First-principles data

We ran PET-OMAD-S (machine-learned potential) on GeSi₁₁ (space group P31m) and found that its lowest optical phonon at the zone centre (negative if imaginary) is 78.24 cm⁻¹.

We ran HSE06 on Ir4In3Sn3 (space group P2/m) and found that its lowest optical phonon at the zone centre (negative if imaginary) is 64.70 cm⁻¹.

We ran MACE-MPA-0 (machine-learned potential) on HfFeIr₂Co₂Al₂ (space group P-4m2) and found that its lowest optical phonon at the zone centre (negative if imaginary) is 96.26 cm⁻¹.

We ran HSE06 on BaMgZn₂ (space group R3m) and found that its lowest optical phonon at the zone centre (negative if imaginary) is 59.60 cm⁻¹.

When FePt₃Pd₃ (space group Cm) is calculated with EAM (force field), the lowest optical phonon at the zone centre (negative if imaginary) is 71.62 cm⁻¹.

We ran PET-OMat-S (machine-learned potential) on Nb₆CoPt (space group Pm-3) and found that its lowest optical phonon at the zone centre (negative if imaginary) is 117.0 cm⁻¹.

We ran PBEsol on Zn₂SiSe₄ (space group Fd-3m) and found that its lowest optical phonon at the zone centre (negative if imaginary) is -25.40 cm⁻¹.

We ran PET-OMAD-S+D3(BJ) (machine-learned potential) on C14H16Ag2N6O8 (space group P-1) (at 4 GPa) and found that its lowest optical phonon at the zone centre (negative if imaginary) is 52.47 cm⁻¹.

When HgAsSb (space group P3m1) is calculated with r2SCAN (remark: doubtful: it relaxed to a cell whose proportions differ from the given one's by over 8%), the lowest optical phonon at the zone centre (negative if imaginary) is 47.56 cm⁻¹.

When Na₂HgF₆ (space group Fm-3m) is calculated with PET-MAD-S 1.6 (machine-learned potential), the lowest optical phonon at the zone centre (negative if imaginary) is -121.3 cm⁻¹.

When PbSnSTe (space group P2/m) is calculated with PET-OMAD-S (machine-learned potential), the lowest optical phonon at the zone centre (negative if imaginary) is -58.77 cm⁻¹.

When In₂F₃ (space group C2/m) is calculated with PBEsol, the lowest optical phonon at the zone centre (negative if imaginary) is 47.47 cm⁻¹.